InSbSe3 (space group C2/m), sheet, 1 layer
functional: PBE+D3(BJ)
electron work function: 5.38 eV

Au2Ag, slab cut parallel to the (0001) plane, roughly 14 Å in thickness, corresponding to a {111} face of the cubic parent
functional: PBEsol
electron work function: 5.09 eV